Compound  Symmetry  System  Theory  Conduction-band effective mass [m₀]
C$_{5}$Si$_{3}$Ti$_{2}$  P3m1  8 GPa  PBEsol  0.65